An O atom (neighbours Ga at 1.83 Å (which has 4 O), Zn at 1.93 Å (3 O), Zn at 2.01 Å (4 O); 3.04 Å from the defect) at interstitial H (charge -1; as H on metal; nearest metals Zn at 1.7 Å, Zn at 1.7 Å, Ga at 2.8 Å, Zn at 3.4 Å and Ga at 3.5 Å) in a-InGaZnO4 was studied in r2SCAN meta-GGA (remark: such values missed their lab check; a learned potential made the glass; usually not the lowest form at this charge; includes a lasting rearrangement of the glass), where its nuclear quadrupole coupling constant C_Q of ¹⁷O equals 4.79 MHz and its asymmetry ηQ of the quadrupole coupling tensor equals 0.63.